Q: What does r2SCAN meta-GGA give for La4CoBi2 [No. 11]?
A: The shortest distance from Bi to another atom is 2.757 Å.

Task: estimate the r2SCAN meta-GGA result for BaBi2 [C2/m].
Answer: shortest distance from Bi to another atom 3.125 Å